DFT results

We ran r²SCAN ΔSCF on r²SCAN+rVV10 geometries on an O atom (in a molecule with no bond to the surface; bonded to C; accepting 2 H bonds from O) of intact adsorbed hexafluoroacetylacetone (enol) on non-crystalline SiO2 carrying 4.1 OH per nm² of surface (adsorption density 0.69 nm⁻²) (remark: its lab check passed, but had no case like this; one small patch, and a learned potential made the glass; the surface is metastable, as it has a lower form) and found that its core-level O 1s binding energy (from the vacuum level of the adsorbate-free surface, calibrated to one measured line) is 538.45 eV, its core-level O 1s binding-energy shift (relative to the substrate's own line) is 0.25 eV, its initial-state part of the O 1s shift (relative to the substrate's own line) is 0.78 eV and its final-state (screening) part of the O 1s shift (relative to the substrate's own line) is -0.53 eV.